First-principles data

When Gd3AlO6 (space group Cmc21) is calculated with DFT (r2SCAN), the maximum longitudinal piezoelectric coefficient d$_{33}$ is 2.3 pC/N, the maximum longitudinal piezoelectric constant e$_{33}$ is 0.22 C/m², the highest e$_{31}$,f of a substrate-clamped film is 0.43 C/m², the d$_h$ is 1.1 pC/N, the lowest eigenvalue of the piezoelectric strain tensor d$_{3jk}$ (field along polar axis 3) is -1.3 pC/N and the highest piezoelectric charge constant in shear is 5.6 pC/N.